Simulation summary

Calculations on La₄O₄SSe in No. 10 with LDA yield a calculated band gap of 2.54 eV.
Calculations on SbTaC₂ in No. 186 with r2SCAN+rVV10 (remark: doubtful: it includes the strain energy of another functional's geometry) yield a formation energy of 0.59 eV/atom.